Simulation summary

compound & case & method & remark & result \\
\hline
α-cristobalite SiO$_{2}$(101) with 4.9 Q3 silanols (single Si-OH) per nm² & reaction O-Ta(NMe2)4* + H → O-Ta(NMe2)3* + HNMe2 (ligand's removal by a hydrogen atom; following O-H* + Ta(NMe2)5 → O-Ta(NMe2)4* + HNMe2; the grafted Ta is bonded to one O of the surface), surface cell area 1.63 nm² & r²SCAN+rVV10 & not checked against measurements; an electron probably moves on adsorption; the surface has already gained unpaired spins & adsorption energy of the reactant before it reacts (negative values mean binding) -0.87 eV \\
Si(111) with a monolayer of H (one on each outermost Si atom) & etch step (*Si)SiHF2 + HCl(g) → *SiH + SiHClF2(g) (HCl breaking the last Si-Si back bond), 1.15 nm² supercell & HSE06-D3(BJ)//r²SCAN+rVV10 & not checked against measurements & ΔE$_{ads}$ prior to reaction (< 0 when bound) -0.23 eV; relative energy of the separated products (separated reactants = 0) -0.67 eV; E(adsorbed products) − E(separated reactants) -0.91 eV; E$_{des}$ of the gaseous product 0.25 eV \\
Si$_{0.5}$Ge$_{0.5}$(100)-(2×1), with one Cl on each dimer atom & etch step (*Ge)(*Si)SiCl2 + Cl(g) → (*Si)SiCl3 + *Ge• (Cl• breaking the Si-Ge back bond, from the Si side; once the site has reacted with 1 Cl2), surface unit cell of 1.22 nm² & HSE06-D3(BJ)//r²SCAN+rVV10 with a CCSD(T) cluster correction & not checked against measurements; includes the strain of a crowded layer; one random arrangement of the alloy; without the halogen atom's spin-orbit coupling & ΔE$_{ads}$ before reaction (negative if bound) -0.20 eV \\